Simulation summary

Fe2Ni (space group I4/mmm) by r²SCAN => enthalpy of formation -0.05 eV per atom
trigonal Cr1 Hf1 O7 Ti1 (space group P-3) by r2SCAN+rVV10 => calculated density 5.10 g/cm³, energy above the convex hull of competing phases 29 meV atom⁻¹, cohesive energy (E_coh) 6.35 eV per atom
tetragonal Be4 Li1 P3 (space group I4mm), (107) surface plane by r²SCAN => γ_surf 0.58 J/m^2
TlMg2OsO6 (space group C2) by HSE06 => max. atomic moment 1.35 μ_B, μ_0M_s 0.00 T, E(lowest non-FM order) − E(FM) -56 meV per magnetic atom